Computed values

[r2SCAN] O vacancy near the interface of m-HfO2(001) on a-SiO2, 1.9 Å into the amorphous SiO2 from interface 2, at a site bonded to 2 Si (remark: one site in one model; a metastable level in HSE06; a nearby site is lower; a lower state of another sort isn't counted; the same calculation in HSE06 missed its lab check): trap level Et(+2/+1) above EV of monoclinic HfO2 = 3.00 eV